First-principles data

amorphous InGaZnO4, Ga atom (bonded to 4 O; 2.99 Å from the defect) at an O vacancy holding one H (charge -1; as H on metal; the missing O was bonded to 1 In and 2 Zn; nearest metals Zn at 1.9 Å, In at 2.2 Å, Zn at 2.4 Å, Ga at 3.0 Å and Zn at 3.5 Å)
functional: r²SCAN
remark: not checked against measurements; a learned potential made the glass; metals trap two of the electrons, and in HSE06 such forms are almost never as stable as charge +1; without the cell's charged background, about 0.2 eV higher per unit of positive charge; with the core hole its sign may differ
initial-state Ga 1s core-level binding energy shift relative to the Ga average in the defect-free film: 0.17 eV
initial-state Ga 1s core-level binding energy shift relative to the same atom in the defect-free structure: 0.04 eV